Simulation summary

[r²SCAN] Cr2N5VZr2 (No. 160): computed Eg = 0.00 eV